Calculated properties

Ti5Ga11 (space group P4mm, no. 99), Nb replacing Ti (site 5 of 5), Nb doping level: 10%
functional: PBEsol
electronic DOS in a window of about ±0.4 eV centered on the Fermi energy: 0.395 states/eV per atom

(110)-oriented RhPt5 surface (space group P4/mmm, no. 123), 7.8-Å-thick slab
functional: HSE06
remark: doubtful
electronic DOS in a window of about ±0.2 eV centered on the Fermi energy: 1.085 states/eV per atom

TaTi3V6W2 (space group R3m, no. 160)
functional: r2SCAN+SOC
remark: doubtful: it includes the strain energy of another functional's geometry
ΔH_mix relative to Ta2V3W (R-3m) and Ti2V3W (R-3m): 1.993 meV per atom

Ba3In2Ge4 (space group C2/m, no. 12)
functional: HSE06
calculated E_g: 0.0 eV

SrZn2P2 (space group P-3m1, no. 164), neutral Zn self-interstitial, cell size N_atoms = 30
functional: PBEsol
calculated ε(lowest unoccupied) − ε(highest occupied): 0.000 eV

Ag3Al, (11-20) surface slab, ≈9 Å thick, Ag → Au substitution at the outermost Ag sites
functional: HSE06
remark: doubtful
E_vac − E_F: 4.7 eV

(100)-oriented Ag2AsSe3 surface (space group Imm2, no. 44), 9.1-Å-thick slab
functional: r2SCAN
average nearest-neighbor distance: 2.427 Å
geometric slab thickness excluding atomic radii: 7.642 Å
min. internuclear distance: 2.296 Å

YSc2AlInN5 (space group C2/m)
functional: PBEsol
calculated E_g: 1.0 eV